Simulation summary

Formula, Symmetry, Functional, Total magnetic moment per atom [μB per atom]
Y2C2HCl, Cm, r2SCAN+rVV10, 0.00